First-principles data

We ran r2SCAN on BiZn2ScO6 (space group R3) and found that its high-frequency dielectric constant is 5.04, its ionic dielectric constant is 15.2, its refractive index (RI) is 2.25, its linear birefringence is 0.042, its sub-gap reflectivity R is 0.147 and its electronic polarizability α_e is 16.0 Å³ per formula unit.
We ran r2SCAN+rVV10 on BiSe2 (space group C2/m) and found that its Bi a-axis RMS displacement at 298 K is 0.131 Å, its Bi rms displacement from equilibrium along b, ⟨u_b²⟩^(1/2), at 298 K is 0.125 Å, its rms vibrational amplitude of bismuth in the c direction at 298 K is 0.159 Å, its Se a-axis RMS displacement at 298 K is 0.140 Å, its Se rms displacement from equilibrium along b, ⟨u_b²⟩^(1/2), at 298 K is 0.122 Å and its rms vibrational amplitude of selenium in the c direction at 298 K is 0.128 Å.
We ran r2SCAN+U and HSE06 on CoInGa2O6 (space group C2/c) and found that its strongest infrared line wavenumber is 593 cm^-1, its infrared intensity I_IR of the strongest IR-active phonon is 1267 km/mol, its total intensity of the IR-active modes is 7429 km/mol and its highest polar longitudinal optical phonon frequency is 768 cm^-1.
We ran r2SCAN on La2MgRhO6 (space group P2_1/c) and found that its first moment of the normalized lanthanum partial phonon density of states is 122 cm^-1, its first moment of the normalized magnesium partial phonon density of states is 346 cm^-1, its first moment of the normalized rhodium partial phonon density of states is 264 cm^-1 and its first moment of the normalized oxygen partial phonon density of states is 391 cm^-1.
We ran r2SCAN on GeO2 (space group Pna21) (at 600 K) and found that its phonon frequency at which cumulative κ_lat reaches 50% of the total is 61 cm^-1 and its phonon frequency at which cumulative κ_lat reaches 90% of the total is 203 cm^-1.
When electrons in Zn4Te3Se (space group P-43m) is calculated with r2SCAN + SOC, the Seebeck coefficient S at T = 300 K and doping concentration 1e+18 cm⁻³ is -300 μV/K, the Seebeck coefficient S at T = 300 K and doping concentration 1e+19 cm⁻³ is -142 μV/K and the Seebeck coefficient S at T = 300 K and doping concentration 1e+20 cm⁻³ is -43 μV/K.
We ran r2SCAN on Rb2Se2O7 (space group C2/c) (remark: without LO-TO splitting) and found that its highest-frequency Γ mode without LO–TO splitting is 958 cm^-1.
We ran r2SCAN on BaZn2(PO4)2 (space group P2_1/c) and found that its first moment of the normalized barium partial phonon density of states is 94 cm^-1, its first moment of the normalized zinc partial phonon density of states is 189 cm^-1, its first moment of the normalized phosphorus partial phonon density of states is 642 cm^-1 and its first moment of the normalized oxygen partial phonon density of states is 503 cm^-1.
We ran r2SCAN on ZnWN2 (space group P6_3mc) (for T = 300 K) and found that its lattice contribution to the thermal conductivity along a within one grain of size 100 nm is 21 W/mK, its lattice thermal conductivity along the b axis within a single 100 nm grain is 21 W/mK and its κ_L along c in a single 100 nm grain is 6.1 W/mK.
We ran r2SCAN + SOC on free carriers (electrons) in K2Au2P2Se6 (space group C2/m) and found that its peak τ-scaled power factor σS²/τ at 300 K is 6.1 ×10¹⁰ W/(m K² s), its peak τ-scaled power factor σS²/τ at 600 K is 20 ×10¹⁰ W/(m K² s) and its peak τ-scaled power factor σS²/τ at 900 K is 34 ×10¹⁰ W/(m K² s).
We ran r2SCAN on Ba3SrRu2O9 (space group C2/c) (for T = 300 K) and found that its percentage ratio of third-order to harmonic forces under classical thermal sampling is 17, its percentage of the inverse lifetime of heat-carrying phonons due to four-phonon collisions is 22 and its percentage contribution of tunneling to thermal conductivity is 50.
We ran r2SCAN on BaDy2PdO5 (space group P4/mbm) and found that its ΔE_f is -3.0 eV atom⁻¹.